DFT results

Q: What does PBEsol give for the RuV2 (001) surface [Cmcm] (8.4 Å slab)?
A: The theoretical Eg is 0.00 eV.